DFT results

With DFT-HSE06, we obtain for F_O-F_O in zircon (ZrSiO4) a metastable transition level ε(2+/+) measured from the VBM of 5.25 eV and a metastable transition level ε(2+/+) measured down from the CBM of 1.22 eV.

Calculations on a vacancy of O next to interstitial H in rhombohedral LaAlO3 (R-3c) with DFT-r2SCAN (remark: the atom fills the vacancy) yield a metastable transition level ε(2+/+) measured from the VBM of -0.74 eV.

With DFT-HSE06, we obtain for Al_Si-C_O in alpha-quartz silicon(IV) oxide (P3_221) (remark: Al_Si–C_O(+3) may not be converged) a metastable transition level ε(3+/2+) measured from the VBM of 2.19 eV and a metastable transition level ε(3+/2+) measured down from the CBM of 5.62 eV.

Calculations on Ca_Zr-N_O in baddeleyite (zirconium(IV) oxide) with DFT-HSE06 (remark: the host may rearrange around Ca_Zr–N_O(0); Ca_Zr–N_O(-1) is lower with its parts further apart) yield a metastable transition level ε(0/-) measured from the VBM of 2.60 eV and a metastable transition level ε(0/-) measured down from the CBM of 2.69 eV.

With DFT-HSE06, we obtain for Ba on Hf's site next to C on O's site in monoclinic HfO2 (P21/c) (remark: the host may rearrange around Ba_Hf–C_O(+4); Ba_Hf–C_O(+4) may not be converged) a metastable transition level ε(5+/4+) measured from the VBM of 0.22 eV, a metastable transition level ε(5+/4+) measured down from the CBM of 5.50 eV, a metastable transition level ε(4+/3+) measured from the VBM of 3.10 eV and a metastable transition level ε(4+/3+) measured down from the CBM of 2.62 eV.

With DFT-r2SCAN, we obtain for Cl_O-Hf_Al in sapphire (aluminum(III) oxide) (remark: Cl_O–Hf_Al(0) is lower with its parts further apart; Cl_O–Hf_Al(-1) is lower with its parts further apart) a metastable transition level ε(0/-) measured from the VBM of 6.80 eV.

With DFT-r2SCAN, we obtain for As_C-As_C in cubic diamond (carbon) (remark: As_C–As_C(-2) is lower with its parts further apart; As_C–As_C(-1) is lower with its parts further apart) a metastable transition level ε(-/2-) measured from the VBM of 3.50 eV.